At the RPBE ΔSCF on r2SCAN+rVV10 geometries level, a surface Ti atom (bonded to H and 5 N; 0.1 Å above the adsorbate-free surface's top heavy atom) beside the adsorbed product of the step BH3 → BH2* + H* on clean TiN(100) slab (coverage 0.86 per nm²) (remark: its lab check passed, but had no case like this; its calibration, in a metal, may not carry over; the product may have lower forms) shows a Ti 2p3/2 core-level binding energy (CLBE, Fermi-level reference, aligned to one measured peak) of 454.90 eV.
According to LAK on r2SCAN geometries, a Ga atom (bonded to 5 O; 2.99 Å from the defect) at an O vacancy (charge +2; the missing O was bonded to 1 In and 2 Ga; nearest metals Ga at 1.7 Å, Ga at 2.0 Å, In at 2.5 Å, Ga at 3.0 Å and Ga at 3.0 Å) in amorphous In-Ga oxide (In:Ga = 1:2) (remark: such values missed their lab check; a learned potential made the glass) has a gallium-71 quadrupolar coupling C_Q of 8.5 MHz.
According to r2SCAN+rVV10, the band of the symmetric N-H stretch of NH2 bonded to Hf (the higher in wavenumber of 2 such; one mode per cell) at the reacting site before the step N-HfCl(NH2)2* + NH3 → N-Hf(NH2)3* + HCl (earlier: HfCl4 binds at N-H and loses Cl as HCl, then NH3 replaces the grafted group's Cl with NH2, releasing HCl (twice)) on β-Si3N4(0001) with 6.0 NH2/nm² and 6.0 NH/nm² (1.5 nm² cell) has an average bond length for the stretching mode of 1.012 Å and a longitudinal Cartesian force constant between the bonded atoms of 41.7 eV/Å².
At the HSE level, hydrogen interstitial close to the amorphous Al2O3/amorphous Si3N4 interface (2.4 Å into the amorphous Si3N4 from interface 2, bonded to 1 N at charge +1, bonded to 1 Si at charge -1) (remark: one site in one model; a metastable level; not converged with the cell's size; its depth differs with its charge; this method missed its lab check) shows an ε(+1/0) − E_VBM, a-Si3N4 of 4.38 eV, a trap level (+1/0) below EC of a-Si3N4 of 0.06 eV, an ε(+1/0) − E_VBM, a-Al2O3 of 6.52 eV and a trap level (+1/0) below EC of a-Al2O3 of -1.08 eV.
At the ωB97X-D3(BJ) level, the exchange reaction ZrCl4(g) + Ga(CH3)3(g) → Zr(CH3)Cl3(g) + Ga(CH3)2Cl(g) shows an entropy change of the reaction at 298 K and 1 bar of 18.9 J/(mol K) and a vibrational zero-point term in ΔrH of -1.7 kJ/mol.
At the r2SCAN ΔSCF on r2SCAN+rVV10 geometries level, a B atom (in BCl2; bonded to 2 Cl, and to Si of the surface) of reacted BCl3 (split into BCl2 (on Si) and Cl (on Si)) on bare Si(111), with adatoms and rest atoms (2×2) (coverage 0.65 per nm²) (remark: not checked against measurements; the real surface's full reconstruction is left out; other products may be lower; less sure, as electrons probably drifted into a level that the hole pulls down) shows a ΔBE(B 1s) vs. gas-phase BCl3 (reference B bonded to 3 Cl) of -4.25 eV and a screening term in ΔEB(B 1s) relative to B bound to 3 Cl in BCl3(g) of -2.94 eV.
According to r2SCAN + T-matrix and Boltzmann transport, molybdenum replacing silicon (Mo_Si) in 4H-SiC (4H polytype, quasi-cubic (k) Si site, charge +1, 1 unpaired electron, no free-carrier scattering, averaged over directions) (remark: this method missed its lab check on dopants that give free carriers; the defect's scattering is probably a little low; leaves out scattering by the defect's spin or reorientation; rough, as it's largely extrapolated to long waves; rough, as its electronic state depends on the k-points) has a phonon heat conductivity for 1 × 10²¹ defects per cubic centimeter at 300 K of 59.5 W/mK.
According to HSE, N substituting for O near the a-Al2O3/a-InGaZn4O7 interface (6.4 Å into the amorphous InGaZn4O7 from interface 1) (remark: one site in one model; a metastable level; includes a wider rearrangement of the stack; this method missed its lab check) has an ε(+4/+3) − E_VBM, a-InGaZn4O7 of 1.19 eV.
According to rev-vdW-DF2, the reaction HfCp2(NH)* + H* → HfCp(NH)* + CpH* on Hf/N-terminated HfN(100) (remark: the saddle is only one stage's, and another may be higher; the barrier may be far too high, as the path may not begin at the reactant's lowest pose; DFT didn't follow the whole path) has a Hf-C bond length in the transition state (breaking bond) of 2.43 Å, a C–H distance in the transition state, forming bond of 1.71 Å, a TS imaginary mode frequency with a frozen slab (absolute value) of 912 1/cm, a Bader charge on the adsorbate in the transition state (net) of -1.19 e and a zero-point energy correction to the forward activation energy of -0.02 eV.
According to rev-vdW-DF2, an ordered monolayer of the thiol C10H5F17S (R-SH → RS* + ½ H2, R = 1H,1H,2H,2H-perfluorodecyl) on clean Pd(111) (3.05 molecules per nm², 1 per cell) (remark: r2SCAN+rVV10's magnetism here may be an artefact) has a number of gauche torsions along the tails, Ng of 0 per cell, a mean number of surface anchoring bonds of 3 per molecule and a mean S_ads–Pd_surf bond length of 2.34 Å.
According to PBEsol on r2SCAN geometries, solute V atoms in TaN (#187) (rich limits set by the pure elements or spontaneous vacancies, ignoring other compounds) (remark: not checked against measurements) has an activation energy for interstitial diffusion at equilibrium under Ta-rich conditions, referenced to the most stable site of 12.00 eV and an activation energy for interstitial diffusion at equilibrium under N-rich conditions, referenced to the most stable site of 14.67 eV.
At the HISS + one-dimensional multiphonon theory with HSE06 coupling level, Zn on Hf's site in HfSiO4 (I41/amd) (net spin 2 μB at charge +2 and 1 μB at charge +1) (remark: the same atoms are lower as another defect; such values missed their lab check badly, and real capture can be far faster) shows a σp (direct multiphonon, 300 K, q = +1) of 4e-20 cm².
According to HSE06 on r2SCAN+rVV10 geometries, ZrO2:La (Pca2₁, 6.25% cation-site substitution, 1.56% of O sites vacant for charge balance) (clamped to the polar phase's (001) plane at -1% biaxial strain, in its own lowest orientation, one quasi-random Zr30La2O63 cell) (remark: not checked against measurements) has a ΔE relative to the polar Pca2_1 film of 0.0 meV per formula unit.
According to rev-vdW-DF2, the band of the bend of OH bonded to Hf and Zr (mixed with the Hf-O stretch of O bonded to Hf and Zr; bend of OH bonded to Zr; the 2nd highest in wavenumber of 3 such; one mode per cell) at the reacting site after the step O-HfCl3* + H2O → O-HfCl2(OH)* + HCl (earlier: HfCl4 binds at O-H and loses Cl as HCl) on hydroxylated monoclinic ZrO2(-111), with 4.5 bridging OH per nm² (1.3 nm² cell) (remark: not checked against measurements; the product may have lower forms) has an IR intensity per cell with the field normal to the surface of 120 km/mol.
At the r²SCAN level, an H atom (of a hydroxyl; nearest O at 0.972 and 1.93 Å; its O has Zn at 2.09 Å (which has 5 O), In at 2.21 Å (6 O), In at 2.39 Å (6 O)) at interstitial H (charge -1; as a hydroxyl; nearest metals In at 2.5 Å, In at 2.6 Å, Zn at 2.6 Å, Zn at 2.7 Å and Zn at 2.7 Å) in amorphous 3:1:2 indium-gallium-zinc oxide (remark: such values missed their lab check, which had only other elements; a learned potential made the glass; metals trap two of the electrons, and in HSE06 such forms are almost never as stable as charge +1; includes a lasting rearrangement of the glass) shows a ²H quadrupole coupling constant C_Q of 0.275 MHz and a quadrupolar asymmetry of 0.06.
According to r2SCAN+rVV10, Hf replacing Mo near the interface of amorphous HfO2 on a single MoS2 layer (3.0 Å into the monolayer MoS2 from interface 2, at a site bonded to 6 S) (remark: one site in one model; a broken-symmetry spin state) has a U_eff (q = 0) of 0.50 eV and a U_eff (q = -1) of 0.44 eV.